compound & symmetry & system & method & remark & result \\
\hline
HfSiO4 & I41/amd & Si on Hf's site next to Si on Hf's site, charge +1, spin 1/2, about C1 symmetry, nucleus: Si with 4 O at 1.60 to 1.71 Å, part of the defect, 7.07 Å from the atom with the most spin & DD-PBE0 on HSE06 geometries & - & Voronoi spin population of the atom 0.000 electrons \\
amorphous In-Ga-Zn-O (In:Ga:Zn = 3:2:1) & - & O atom (bonded to 3 In and 1 Ga; to 2 In and 1 Ga without the defect; 2.96 Å from the defect) at interstitial H (charge -1; as a hydroxyl; nearest metals Ga at 2.6 Å, Ga at 2.6 Å, In at 2.6 Å, Ga at 2.6 Å and In at 2.7 Å) & HSE06 on r2SCAN geometries & such values missed their lab check; a learned potential made the glass; it may ionize in a larger cell; metals trap two of the electrons, and in HSE06 such forms are almost never as stable as charge +1 & oxygen-17 quadrupolar coupling C_Q 3.29 MHz \\
a-In-Ga-Sn-O (In:Ga:Sn = 4:1:1) containing an H_i defect & - & - & HSE06 + transition-state theory with r2SCAN prefactors & a learned potential made the glass; the activation energy is too high, to judge by measurements on In-Ga-Zn oxides & standard deviation over samples of the activation energy of the defect's diffusivity at charge +1, 100 to 400 °C 0.16 eV \\
wurtzite GaN & - & Os-for-Ga substitution (Os$_\text{Ga}$), charge +3, spin 1, about C3v symmetry, nucleus: Ga with 4 N at 1.92 to 2.08 Å, 3.29 Å from the atom with the most spin, mean of 3 alike & hybrid DFT (HSE06) & - & ⁶⁹Ga quadrupolar coupling constant C$_{Q}$ 42.8 MHz; EFG asymmetry parameter η 0.02; Voronoi spin population of the atom 0.012 electrons; s-orbital spin population in the atom's PAW sphere 0.001 electrons; local p-channel spin population (PAW-sphere projection) 0.009 electrons; d-projected spin magnetization within the atom's PAW sphere 0.004 electrons \\